crystal & space group & functional & theoretical band gap Eg [eV] \\
\hline
Bi2MgO5 & Pbca & HSE & 1.7 \\
ZnGeAsP & I212121, orthorhombic & HSE & 1.6 \\